Relaxed structures from a DFT study of Hf on Si's site near the interface of orthorhombic Hf0.5Zr0.5O2(100) on amorphous SiO2

They can include metastable forms and reference structures, such as a clean host or a free molecule. Learned potentials proposed many of the starting structures, and made any amorphous part.

A periodic cell (Hf51O348Si73Zr50, charge +1, net moment 1 μB), relaxed in HSE06:
522
Lattice="11.3553 11.343 0 -11.2586 11.343 0 0 0 25.8547" pbc="T T T"
O 0.645 1.005 0.031
O -1.659 7.353 0.086
O 0.092 9.646 0.072
O 3.017 17.249 0.059
O -1.471 19.254 0.125
O -6.205 7.624 0.232
O 4.974 7.632 0.169
O 7.309 8.802 0.194
O -3.888 8.972 0.187
O 6.762 12.343 0.218
O -4.5 12.429 0.195
O 9.367 13.098 0.22
O 0.078 21.381 0.202
O 0.698 6.188 0.274
O -8.671 10.853 0.254
O -6.234 15.576 0.345
O 0.53 18.078 0.286
O 2.495 10.856 0.382
O -1.917 13.256 0.351
O 4.974 15.449 0.391
Hf 1.622 4.556 0.84
Hf -7.623 9.111 0.894
Hf 3.6 9.226 0.944
Hf 1.245 16.254 0.95
Zr 2.412 13.006 0.951
Zr -2.106 15.475 0.977
Zr 0.087 7.867 1.143
Zr -2.139 3.836 1.187
Zr 4.65 5.902 1.278
Zr 6.776 10.602 1.307
Zr -4.531 10.693 1.306
Hf -5.309 14.186 1.335
Zr 4.695 17.122 1.309
Hf -3.268 7.397 1.426
Hf 10.442 11.794 1.409
Zr -8.855 12.665 1.398
Hf 5.914 14.067 1.361
Hf -3.045 18.719 1.38
Zr 0.099 19.708 1.433
Hf -0.84 11.87 1.513
O -0.201 3.732 1.654
O 1.951 8.393 1.774
O 8.739 10.724 1.776
O -2.574 10.799 1.787
O 4.228 12.943 1.801
O -6.92 13.008 1.786
O -0.311 15.201 1.928
O -4.666 17.554 1.87
O 2.023 20.013 1.938
O -4.829 6.284 2.102
O 2.923 5.47 2.378
O 5.184 10.044 2.359
O -6.146 10.151 2.39
O -3.605 14.7 2.446
O 0.69 1.034 2.541
O -2.462 5.551 2.474
O -1.543 7.945 2.513
O 0.926 12.448 2.489
O 2.054 14.691 2.47
O 7.595 14.669 2.499
O 3.06 16.925 2.541
O 2.049 3.158 2.562
O -7.116 7.84 2.618
O 4.19 7.755 2.639
O -2.385 16.946 2.608
O -1.497 19.268 2.642
O -0.331 10.266 2.763
O 6.462 12.313 2.777
O -4.752 12.376 2.77
O -0.313 21.515 2.781
O -1.64 1.843 2.919
O 0.568 6.559 2.937
O -3.938 8.825 2.877
O 7.392 8.782 2.889
O 0.67 17.88 2.9
O -8.423 11.266 2.998
O -6.032 15.516 2.953
O 5.237 15.468 2.969
O 2.945 10.796 3.076
O -1.474 13.049 3.096
Zr 0.18 2.852 3.621
Zr 2.37 7.386 3.587
Zr 4.555 11.845 3.636
Zr 0.294 14.195 3.636
Zr 2.489 18.726 3.629
Zr -4.328 5.121 3.706
Zr -2.053 9.709 3.684
Zr -6.578 11.95 3.686
Zr -4.21 16.482 3.66
Zr 9.183 9.672 3.771
Hf 3.411 4.09 3.987
Hf -1.109 6.374 3.994
Hf -5.701 8.615 3.961
Hf 5.609 8.593 3.954
Hf 1.194 10.9 4.013
Hf -3.295 13.176 4.038
Hf 7.921 13.162 4.047
Hf 3.419 15.438 3.998
Hf -10.134 10.894 4.066
Hf -1.002 17.673 4.064
O -0.98 4.301 4.431
O 5.857 6.573 4.49
O 1.297 8.843 4.52
O 3.562 13.379 4.496
O 1.349 20.204 4.544
O -5.501 6.577 4.554
O -3.18 11.136 4.558
O 8.131 11.162 4.557
O -7.64 13.436 4.558
O -0.89 15.638 4.556
O 0.47 1.321 5.038
O 2.761 5.832 4.988
O -1.778 8.111 5.041
O -6.273 10.37 5.009
O 5.067 10.351 5.019
O 0.53 12.642 5.063
O -3.977 14.917 5.055
O 7.308 14.903 5.091
O 2.795 17.184 5.073
O -1.688 19.447 5.102
O 1.654 3.575 5.22
O -2.884 5.835 5.201
O -7.395 8.119 5.245
O 1.708 14.915 5.244
O -2.804 17.186 5.24
O 3.939 8.104 5.26
O -0.6 10.371 5.316
O -5.074 12.646 5.347
O -0.552 21.736 5.325
O 6.236 12.647 5.379
O -4.356 8.853 5.637
O 7.013 8.864 5.613
O 0.155 6.553 5.676
O -8.834 11.146 5.715
O 2.486 11.14 5.735
O 9.25 13.414 5.699
O 4.722 15.637 5.701
O -6.571 15.66 5.694
O 0.248 17.913 5.717
O -2.081 13.402 5.765
Zr -2.228 4.101 6.3
Zr 4.569 6.365 6.268
Zr 0.06 8.638 6.28
Zr -4.442 10.899 6.294
Zr 6.84 10.9 6.304
Zr -8.954 13.193 6.298
Zr 2.344 13.165 6.305
Zr -2.158 15.443 6.319
Zr 4.607 17.71 6.287
Zr 0.116 19.989 6.313
Hf 1.327 5.168 6.62
Hf -3.221 7.455 6.598
Hf -7.678 9.716 6.625
Hf 3.628 9.703 6.614
Hf -0.902 11.99 6.632
Hf 10.384 12.009 6.643
Hf -3.158 18.796 6.615
Hf 5.87 14.248 6.683
Hf -5.428 14.257 6.665
Hf 1.391 16.499 6.665
O -0.384 4.016 7.136
O -4.898 6.269 7.127
O 1.902 8.599 7.133
O -4.852 17.631 7.122
O 1.964 19.954 7.148
O -2.646 10.876 7.199
O 8.659 10.888 7.2
O -7.147 13.144 7.222
O 4.159 13.128 7.217
O -0.329 15.371 7.197
O 0.817 1.165 7.597
O 3.101 5.713 7.619
O -1.438 7.982 7.628
O -5.915 10.269 7.645
O 5.387 10.261 7.645
O 0.864 12.497 7.616
O -3.657 14.81 7.714
O 7.666 14.803 7.712
O 3.166 17.034 7.675
O -1.379 19.325 7.659
O -2.547 5.717 7.826
O -0.244 21.593 7.85
O 1.966 3.438 7.927
O -7.046 8.01 7.853
O 4.254 8.011 7.87
O -0.291 10.24 7.851
O -2.502 17.061 7.853
O -4.755 12.541 7.982
O 6.546 12.535 8.003
O 2.017 14.767 7.951
O 0.735 6.304 8.31
O -3.805 8.609 8.297
O 7.502 8.62 8.303
O 0.795 17.659 8.334
O -1.549 1.804 8.405
O 3.06 10.842 8.383
O -8.246 10.861 8.367
O -1.496 13.141 8.422
O 5.28 15.345 8.42
O -6.034 15.36 8.402
Zr 0.173 2.914 8.948
Zr -4.374 5.245 8.919
Zr 2.488 7.452 8.87
Zr -2.095 9.763 8.899
Zr 9.211 9.765 8.905
Zr -4.325 16.589 8.922
Zr 2.546 18.796 8.884
Zr -6.519 12.009 8.972
Zr 4.777 12.002 8.976
Zr 0.22 14.246 8.97
Hf -1.107 6.443 9.173
Hf 1.213 10.843 9.161
Hf -10.094 10.859 9.155
Hf -1.053 17.783 9.194
Hf -5.613 8.732 9.287
Hf 5.69 8.73 9.293
Hf 3.417 4.047 9.353
Hf -3.335 13.295 9.354
Hf 7.967 13.294 9.361
Hf 3.462 15.396 9.364
O 1.269 20.148 9.647
O -5.602 6.644 9.68
O 5.708 6.643 9.686
O 1.209 8.789 9.655
O -0.993 4.383 9.813
O -0.936 15.726 9.845
O -3.016 11.308 9.966
O 8.302 11.312 9.977
O -7.732 13.341 9.995
O 3.581 13.336 10.008
O 0.619 1.254 10.111
O 0.674 12.579 10.121
O 2.739 5.846 10.227
O -1.706 8.178 10.222
O -6.152 10.49 10.248
O 5.174 10.491 10.245
O -1.651 19.525 10.232
O 2.78 17.191 10.25
O -2.893 5.995 10.392
O -0.6 10.399 10.377
O -3.953 15.076 10.407
O 7.353 15.074 10.405
O -2.841 17.341 10.409
O -0.545 21.751 10.367
O -7.414 8.223 10.527
O 3.893 8.222 10.547
O 1.601 3.57 10.62
O -5.07 12.824 10.629
O 6.244 12.82 10.642
O 1.654 14.907 10.642
O -4.273 8.991 10.917
O 7.04 8.988 10.926
O 0.006 6.577 10.999
O -6.592 15.671 11.039
O 4.718 15.679 11.042
O 0.071 17.925 11.008
O -2.142 2.242 11.137
O -9.044 10.886 11.109
O 2.264 10.867 11.128
O -2.098 13.582 11.145
Zr 4.461 6.428 11.443
Zr 4.506 17.772 11.441
Zr 0.194 20.037 11.435
Zr -2.263 4.303 11.493
Zr 0.124 8.687 11.45
Zr -9.091 12.926 11.525
Zr 2.22 12.913 11.53
Zr -2.215 15.645 11.506
Zr -4.558 10.995 11.678
Zr 6.746 10.986 11.688
Hf -1.261 11.786 11.68
Hf 10.041 11.787 11.675
Hf 1.227 5.292 11.847
Hf -3.073 7.588 11.83
Hf -3.012 18.934 11.84
Hf 1.276 16.631 11.87
O -4.919 6.417 12.14
O 6.388 6.413 12.15
Hf -5.349 14.418 12.118
Hf 5.952 14.411 12.112
O 1.813 8.254 12.281
Hf -7.939 9.541 12.286
Hf 3.344 9.517 12.322
O 1.885 19.622 12.273
O -0.441 4.012 12.519
O 0.265 1.516 12.627
O 8.464 11.148 12.593
O -2.848 11.153 12.588
O 0.325 12.857 12.614
O -0.399 15.358 12.554
O 3.004 5.838 12.816
O 3.057 17.188 12.825
O -1.422 8.223 12.88
O -1.334 19.548 12.875
O -0.261 21.698 12.924
O -2.528 5.836 12.981
O -0.339 10.361 12.953
O -7.78 12.361 12.95
O 3.512 12.361 12.971
O -2.472 17.185 12.989
O -6.126 10.422 13.064
O 5.161 10.415 13.068
O -5.172 12.639 13.134
O 6.125 12.633 13.141
O -6.685 7.777 13.156
O 4.622 7.767 13.175
O -3.797 15.193 13.226
O 7.503 15.187 13.209
O 1.909 3.291 13.26
O 1.942 14.652 13.287
Si 0.291 2.906 13.432
Si 0.334 14.233 13.441
O -4.018 8.329 13.511
O 7.294 8.327 13.516
Si -5.197 7.278 13.555
Si 6.115 7.275 13.565
O -6.717 14.788 13.572
O 4.584 14.799 13.561
O 0.805 5.86 13.765
Si -6.464 11.869 13.774
Si 4.834 11.863 13.779
O 0.865 17.235 13.785
Si -0.971 9.309 14.029
Si -0.865 20.641 14.002
Si -3.498 5.186 14.133
Si -3.431 16.535 14.148
O -8.556 9.9 14.153
O 2.702 9.871 14.18
Si 2.28 6.135 14.313
Si 2.346 17.507 14.324
Si 3.175 3.52 14.384
Si 3.225 14.89 14.384
O -4.817 6.062 14.596
O -4.752 17.407 14.611
O 0.308 8.733 14.811
O 0.417 20.109 14.808
O -0.194 2.74 14.911
O -0.191 13.986 14.897
O -2.093 9.639 15.146
O 9.274 9.596 15.117
O 2.898 4.901 15.162
O 2.536 7.45 15.181
Si 1.874 8.934 15.186
O 2.965 16.271 15.17
O 2.627 18.825 15.186
Si 1.983 20.318 15.173
O -6.5 12.006 15.399
O 4.789 11.991 15.402
O -2.629 4.981 15.471
O -8.378 13.704 15.478
O 2.947 13.737 15.479
O -2.542 16.352 15.478
O 0.418 11.598 16.059
O -10.783 11.738 16.053
Si -0.184 13.075 16.231
Si -0.134 1.868 16.272
O -1.834 7.363 16.394
Si -7.15 13.155 16.373
Si 4.173 13.169 16.359
O 5.212 14.418 16.521
O -6.181 14.457 16.549
O -1.616 18.679 16.469
Si -2.096 8.948 16.63
O -1.741 12.911 16.62
Si -1.901 20.277 16.603
Si -1.91 5.783 16.696
O 1.795 9.515 16.711
O -9.433 9.61 16.681
O 9.679 13.013 16.695
Si -1.801 17.094 16.728
O -0.497 5.069 17.016
O -0.426 16.304 17.057
Si 0.564 10.439 17.208
Si 0.698 21.892 17.167
O 0.612 13.929 17.344
O 0.651 2.762 17.368
O -3.508 9.16 17.448
O 7.948 9.152 17.383
O -0.836 9.619 17.413
O -3.767 14.342 17.401
O -0.687 21.051 17.36
O 7.612 14.378 17.478
Si -5.226 14.883 17.781
Si 6.121 14.873 17.778
O -7.581 12.694 17.874
O 3.685 12.77 17.853
Si -2.532 13.469 17.909
Si 8.888 13.563 17.985
O -2.683 5.589 18.08
Si -0.153 15.115 18.136
O -5.154 16.469 18.13
O 6.137 16.466 18.104
O -2.609 16.862 18.09
Si -0.132 3.955 18.151
O 0.881 11.198 18.602
O -10.384 11.336 18.562
O -1.499 14.412 18.733
O -1.446 3.205 18.782
O -3.072 12.218 18.754
O 8.377 12.294 18.825
Si -4.258 8.898 18.893
Si 7.329 8.916 18.867
Si -3.991 5.792 18.963
Si -3.908 17.124 18.979
O -5.879 9.026 19.148
O 5.76 9.241 19.106
O -5.751 14.068 19.073
O 5.567 14.075 19.067
O -3.854 18.7 19.234
O 0.761 4.623 19.284
O -4.029 7.358 19.276
Si 4.239 13.197 19.331
O 0.74 15.625 19.349
Si -7.045 13.145 19.358
O 1.349 18.185 19.673
O 3.367 8.61 19.888
O -3.621 9.944 19.947
O 8.182 9.85 19.877
Si -2.75 11.295 20.032
O 0.59 20.637 19.997
Si 0.49 22.233 20.037
O -1.227 10.873 20.103
Si 0.361 10.858 20.098
Si 8.694 11.361 20.094
O 4.632 11.858 20.107
O -6.605 11.849 20.194
O -3.872 4.996 20.354
O 1.274 6.97 20.415
O -8.226 8.683 20.418
Si 4.881 8.836 20.415
O 0.862 9.392 20.432
O 10.268 11.366 20.381
O -8.029 13.931 20.394
O 3.294 14.008 20.383
O -3.853 16.361 20.395
Si 1.206 16.738 20.383
Si 1.596 19.525 20.543
Si 1.182 5.384 20.639
Si -6.617 8.752 20.586
Si 2.019 8.351 20.764
O 2.697 5.016 21.031
O 2.652 16.418 20.992
O 5.432 7.504 21.172
O -9.928 11.507 21.186
O 0.876 11.87 21.232
O -6.086 7.405 21.316
O -3.063 12.177 21.33
O 5.099 15.654 21.268
O 7.979 12.029 21.353
O -6.161 15.452 21.368
Si 3.553 3.761 21.496
Si 3.583 15.207 21.461
O 5.05 9.93 21.609
Si 6.635 15.892 21.644
O 0.187 16.86 21.642
O -6.226 9.882 21.684
Si 4.644 11.479 21.681
Si -4.657 15.877 21.707
O 0.187 4.954 21.83
Si -6.49 11.457 21.763
O 1.105 19.263 22.07
O 7.285 14.516 22.167
O 2.517 8.62 22.274
O -3.901 14.566 22.263
O 3.22 11.686 22.362
Si 7.218 12.93 22.414
Si -3.874 12.967 22.443
O -5.357 12.33 22.506
O 5.696 12.403 22.497
O -7.812 11.714 22.645
Si 1.651 11.902 22.64
Si 5.533 7.062 22.727
Si -9.414 11.743 22.676
O -4.729 5.722 22.763
Si -5.758 6.971 22.842
O -4.779 17.089 22.778
Si 0.505 17.943 22.809
O 3.357 14.921 23.048
O 3.234 3.452 23.064
O 1.369 1.797 23.324
O 4.06 6.843 23.337
O 1.38 13.363 23.281
O -1.785 6.497 23.466
O 1.398 6.834 23.61
Si 2.719 7.743 23.627
O 4.235 17.932 23.606
Hf -0.007 5.569 23.666
O -5.067 8.192 23.682
O 6.234 8.196 23.68
O -10 10.657 23.74
O 1.183 10.777 23.716
O -0.81 18.11 23.722
O -3.094 12.72 23.843
O 8.022 12.714 23.804
O 1.713 17.487 23.77
Si 2.113 2.98 24.133
Si 2.534 14.089 24.167
O 0.979 4.049 24.59
Si 2.947 18.167 24.564
Si -2.372 6.255 24.922
O 2.822 8.617 24.97
O 3.368 13.013 25.009
O 2.825 19.691 25.09
Si -5.255 8.626 25.205
Si 5.935 8.639 25.181
O -1.637 4.825 25.329
Si 1.115 10.733 25.325
Si -10.12 10.893 25.32
Si -3.277 13.245 25.331
Si 7.933 13.182 25.313
Si -0.991 17.755 25.305
O 1.865 14.784 25.545
O 3.159 5.51 25.645
O -3.831 6.33 25.553
O -6.006 10.034 25.593
O 5.288 10.07 25.592
O -0.531 16.12 25.553
O 2.638 2.729 25.676
O -3.771 14.751 25.656
O 0.524 12.188 25.841
O 7.49 14.66 25.782
O -2.574 17.221 25.829
